First-principles data

[GGA-PBEsol] PbSiGe2 (R3m): unit-cell edge length a = 4.172 Å, unit-cell edge length c = 20.72 Å
[r²SCAN] rhombohedral YAlO3 (R32, No. 155), nitrogen-on-oxygen substitution (N_O) (next to 2 Al and 2 Y), 16.7% N substitution: unit-cell edge length a = 5.382 Å, unit-cell edge length c = 13.95 Å, average distance from the impurity site to the 4 nearest atoms = 2.106 Å, relative change in mean atomic volume = 2.299 %
[LDA] GeSi2N4 (P21/m): unit-cell edge length a = 7.701 Å, lattice parameter b = 2.950 Å, unit-cell edge length c = 7.732 Å
[GGA-PBE] tetragonal CdHgTe2 (P-4m2, No. 115), aluminum-on-mercury substitution (Al_Hg), 12.5% Al substitution: unit-cell edge length a = 4.696 Å, unit-cell edge length c = 6.613 Å, average distance from the impurity site to the 4 nearest atoms = 2.692 Å, relative change in mean atomic volume = -0.357 %
[r²SCAN] rhombohedral In5NP2As2 (R3m, No. 160): unit-cell edge length a = 4.111 Å, unit-cell edge length c = 50.56 Å
[rev-vdW-DF2] hexagonal TiMoTe4 (P-6m2, No. 187): unit-cell edge length a = 3.625 Å, unit-cell edge length c = 13.75 Å
[GGA-PBEsol] trigonal WMoAl10 (P312, No. 149), silicon-on-aluminum substitution (Si_Al) (site 4 of 5), 1 in every 40 substituted: unit-cell edge length a = 4.871 Å, unit-cell edge length c = 8.816 Å, average distance from the impurity site to the 12 nearest atoms = 2.765 Å, relative change in mean atomic volume = -0.371 %
[GGA-PBE] tetragonal WMoO6 (P4mm, No. 99), vanadium-on-tungsten substitution, 1 in every 4 substituted: unit-cell edge length a = 5.296 Å, unit-cell edge length c = 4.128 Å, average distance from the impurity site to the 5 nearest atoms = 1.834 Å, relative change in mean atomic volume = 0.175 %
[GGA-PBE] Au3Cu (P4/mmm), In substituting for Au (site 1 of 2), under +1.5% of biaxial strain in the (001) plane, 1 in 24: unit-cell edge length a = 4.106 Å, average distance from the impurity site to the 12 nearest atoms = 2.902 Å, relative change in mean atomic volume = 0.575 %
[GGA-PBE] Ge5SiAsP5, two-dimensional crystal: unit-cell edge length a = 3.658 Å, lattice parameter b = 21.46 Å, vertical height h between the lowest and highest atoms = 5.007 Å
[LDA] zinc-blende SiC: unit-cell edge length a = 4.335 Å [experimental value: a = 4.36 Å (β, cubic, 300 K)]
[GGA-PBEsol] tetragonal AgBiMo2O8 (I-4, No. 82), sodium-on-silver substitution (Na_Ag), 1 in every 4 substituted: unit-cell edge length a = 5.259 Å, unit-cell edge length c = 11.39 Å, average distance from the impurity site to the 8 nearest atoms = 2.495 Å, relative change in mean atomic volume = -0.064 %